Calculated properties

When inward F transport at the CsCl-type RuSi(110) surface terminated by both Ru and Si (1.4 F nm⁻², initial state: lowest-energy site ≤ 2.15 Å deep, final state: lowest-energy site 2.15–4.3 Å deep) is calculated with BEEF-vdW on rescaled rev-vdW-DF2 geometries (remark: not checked against measurements; the shallow and deep sites lie at nearly one depth; a host atom moved far off its site; metastable, as a structure with a displaced host atom lies lower), the overall barrier (without zero-point energy) is 0.02 eV.